DFT results

Q: What does GFN1-xTB (tight binding) give for NbPtSe4 (P2/m, #10)?
A: The lowest zone-centre optic mode frequency (negative when imaginary) is -109.2 cm⁻¹.

Task: estimate the PET-OMAD-S (machine-learned potential) result for ordered Cd0.25Mg0.75S0.5Se0.5 (P3m1, #156).
Answer: lowest zone-centre optic mode frequency (negative when imaginary) 32.15 cm⁻¹

Q: What does PET-MAD-S 1.6 (machine-learned potential) give for Ag2YTe2F (Cmmm, #65)?
A: The lowest zone-centre optic mode frequency (negative when imaginary) is -82.92 cm⁻¹.

Task: estimate the rigid-ion Morse (force field) result for SnSiO4 (P2).
Answer: lowest zone-centre optic mode frequency (negative when imaginary) 48.07 cm⁻¹

Task: estimate the GGA-PBEsol result for ordered Sn0.25Si0.75 (P3m1, #156) (+1.2% strain applied along the [1-100] axis).
Answer: lowest zone-centre optic mode frequency (negative when imaginary) 63.94 cm⁻¹

Task: estimate the GGA-PBE result for Ba2ZrNbO6 (Fm-3m).
Answer: lowest zone-centre optic mode frequency (negative when imaginary) 102.2 cm⁻¹

Q: What does GGA-PBEsol give for KZn4As3 (P4/mmm, #123)?
A: The lowest zone-centre optic mode frequency (negative when imaginary) is 31.40 cm⁻¹.

Q: What does GGA-PBEsol give for 2H-AlN (uniaxially strained by -2.4% along [11-20], zero transverse strain)?
A: The lowest zone-centre optic mode frequency (negative when imaginary) is 228.0 cm⁻¹ and the mean electronic dielectric constant ε_∞ is 4.527.
Experiment gives unstrained AlN (P63mc) an electronic permittivity of 4.6.